ZrMo2O8, nanosheet | HSEsol | computed electronic band gap: 4.72 eV
monoclinic CrPAs (space group C2/m), shear strain of +3% between the [010] and [001] directions | DFT-PBEsol | average nearest-neighbor distance: 2.341 angstrom | shortest As–neighbor distance in the first coordination shell: 2.442 angstrom | maximum first-shell As–neighbour separation r_max: 2.800 angstrom
monoclinic Ta5TiC3Si3 (space group Cm), biaxially strained by -2.25% in the (001) plane | PET-OMAD-S (machine-learned potential) | mean atomic volume: 13.4 Å^3/atom
rhombohedral PbSnSTe (space group R3m), biaxially strained by +1.2% in the (0001) plane | DFT-PBE | computed electronic band gap: 0.27 eV